In-Ga-O in the amorphous phase (In:Ga at. ratio 2:1), In atom (bonded to 5 O; 2.63 Å from the defect) at an O vacancy (charge +2; the missing O was bonded to 2 In and 1 Ga; nearest metals Ga at 2.0 Å, In at 2.2 Å, In at 2.6 Å, In at 3.0 Å and Ga at 3.4 Å) by DFT (r2SCAN) (remark: not checked against measurements; a learned potential made the glass; without the cell's charged background, about 0.2 eV higher per unit of positive charge; with the core hole its sign may differ) -> initial-state In 1s core-level binding energy shift relative to the In average in the defect-free film 0.14 eV, initial-state chemical shift of the In 1s XPS binding energy from the same atom's defect-free value 0.09 eV